Simulation summary

* Al3MgGe3 in No. 148: r2SCAN elastic stiffness constant C15 -6.1 GPa
* MoScC2 in No. 194: r2SCAN elastic stiffness constant C11 454 GPa, elastic stiffness constant C12 131 GPa, elastic stiffness constant C13 176 GPa, elastic stiffness constant C33 419 GPa, elastic stiffness constant C44 48.8 GPa
* Y3NTe3 in P21/c: r2SCAN+rVV10 elastic stiffness constant C44 27.8 GPa, elastic stiffness constant C55 27.1 GPa, elastic stiffness constant C66 22.2 GPa, elastic stiffness constant C15 -4.5 GPa, elastic stiffness constant C25 -3.9 GPa, elastic stiffness constant C35 -6.9 GPa
* Sn2K2Se5 in No. 15: r2SCAN+rVV10 elastic stiffness constant C44 12.9 GPa, elastic stiffness constant C55 16.9 GPa, elastic stiffness constant C66 19.0 GPa, elastic stiffness constant C15 -0.9 GPa, elastic stiffness constant C25 0.7 GPa, elastic stiffness constant C35 -0.7 GPa